Simulation summary

Q: What does G0W0 with spin-orbit coupling give for tetragonal spinel LiZnNbO4?
A: The calculated energy gap is 5.02 eV.

Q: What does r2SCAN meta-GGA give for TlPbCl3 in Cmcm?
A: The clamped-ion permittivity ε_∞ computed with the r2SCAN functional is 4.25.